TiNb5C4 in C2/m by r2SCAN meta-GGA (remark: metallic, and in good metals electrons carry most of the heat) -> κel at 300 K from the Wiedemann–Franz relation 18 W/(m K), Pugh ratio (K/G) 2.05, longitudinal speed of sound 7.32 km/s, S-wave velocity VS 3.98 km/s, vm 4.44 km/s, Debye temperature 564 K, minimum lattice thermal conductivity 1.5 W/(m K)
Co2Ni5Rh5 in C2/m by r2SCAN meta-GGA -> E_form 0.02 eV/atom
Li2CdFeCl6 in P1 by HSE06 hybrid DFT -> calculated direct band gap 3.79 eV
Ca2AsN3 in Cmce by r2SCAN shifted to the HSE06 gap -> direct-transition absorption onset at α = 1 × 10⁴ cm⁻¹ 4.22 eV, calculated absorption onset relative to the band gap 0.21 eV, direct-transition absorption onset at α = 10 × 10⁴ cm⁻¹ 4.83 eV, direct absorption coefficient at 589 nm 0.00 per μm, limiting efficiency of a 0.5-micrometre-thick solar cell based on the direct absorption spectrum 0.0 %